DFT results

Q: What does DFT (r2SCAN) give for a Zn atom (bonded to 4 O and 1 H; to 4 O without the defect; 1.83 Å from the defect) at an O vacancy holding two H (charge 0; as two H on metals; the missing O was bonded to 4 In; nearest metals In at 2.1 Å, In at 2.3 Å, In at 2.3 Å, In at 2.5 Å and Zn at 3.5 Å) in reduced-density amorphous InGaZnO<sub>4</sub> (ρ = 5.53 g cm⁻³) (remark: not checked against measurements; a learned potential made the glass; the structure isn't a minimum in HSE06; with the core hole its sign may differ)?
A: The initial-state ΔBE(Zn 1s) vs. the Zn mean in the defect-free film is 0.73 eV and the initial-state zinc 1s core-electron binding energy minus that of the same atom without the defect is 0.13 eV.